Calculated properties

crystal & symmetry & functional & remark & result \\
\hline
Ga2AlB2Sb5 & R3m & PBEsol & without LO-TO splitting & ω_max(Γ) 565 cm^-1 \\
Pd2GaAl2 & P-3m1 & HSE06 & - & ΔHf -0.83 eV atom⁻¹ \\